DFT results

Crystal & Case & Theory & Remark & A$_{iso}$(²⁹Si) [MHz] & ²⁹Si anisotropic hyperfine parameter b (with A∥ = a + 2b) [MHz] \\
\hline
Si & Rh in an interstitial position ($\mathrm{Rh_{i}}$), charge 0, spin 1/2, about C2v symmetry, nucleus: Si with 4 Si at 2.36 to 2.39 Å and 1 Rh at 2.73 Å, 2.73 Å from the atom with the most spin, mean of 4 alike & HSE & sensitive to the k-mesh; rough, as it's sensitive to the k-mesh; the isotropic part lacks core polarization & -10.9 & -2.28 \\
4H-SiC & vacancy–H defect pair ($\mathrm{Va_{Si}}$–$\mathrm{H_{i}}$), 4H polytype, charge -1, spin 1, on the hexagonal site of Si, about C3v symmetry, nucleus: Si with 4 C at 1.83 to 1.90 Å, 1.83 Å from the atom with the most spin, mean of 3 alike & r2SCAN on HSE06 geometries & the isotropic part lacks core polarization & 12.2 & 0.08 \\